Q: What does HSE give for a C–Ti defect pair (C_O–Ti_Zr) in monoclinic zirconium dioxide (charge +1, spin 1/2, on the O site with 3 Zr at a mean 2.09 Å, about C1 symmetry, nucleus: Zr with 6 O at 2.04 to 2.28 Å and 1 C at 2.69 Å, 2.69 Å from the atom with the most spin) (remark: hardly checked against measurements for such a metal; this charge is never the stable one; the isotropic part is numerically unsure by about 3 MHz; the isotropic part lacks core polarization)?
A: The isotropic ⁹¹Zr hyperfine coupling a is -8.22 MHz.